Computed values

When monoclinic ZnTaVO6 [Cm] is calculated with LDA (remark: doubtful: it includes the strain energy of another functional's geometry), the energy of mixing from ZnV2O6 and ZnTa2O6 in the C2/m structure is 10.63 meV/atom.